First-principles data

* hexagonal GaN, Sb dopant on a N site, charge +1, spin 1/2, about C1 symmetry, nucleus: Ga with 3 N at 1.89 to 1.91 Å and 1 Sb at 2.48 Å, 2.48 Å from the atom with the most spin: DFT-HSE06 (remark: the isotropic part lacks core polarization) isotropic hyperfine parameter a(⁶⁹Ga) -64.2 MHz, anisotropic part (A∥ − a_iso)/2 of the ⁶⁹Ga hyperfine interaction 44.4 MHz